Calculated properties

formula, symmetry, case, functional, calculated band gap [eV], measured
MgSc2SiO6, P-6m2, -, PBE+D2, 2.12, -
ferroelectric LiNbO3, R3c, started as R3c, HSE06@PBE, 5.45, band gap = 4.0 eV (approximate value)
AlAsO4, P3121, +3% biaxial strain in the (0001) plane, r2SCAN, 4.36, -
rutile TiO2, P42/mnm, -, GW (G0W0@LDA), 3.19, "band gap = 3.0 eV (rutile, bulk)"
LaYO3, P3m1, -, rSCAN, 4.44, -
SnTaSeTe3, P3m1, -, vdW-DF2, 0.00, -
MgSiO3, C2/m, +3% biaxial strain in the (100) plane, PBE0@PBE, 6.99, "unstrained MgSiO3 (enstatite, Pbca): band gap = 8.8 eV (300 K, normal-incidence specular reflectance)"
Zn3S2Se, R3, -, PBE+D3, 1.79, -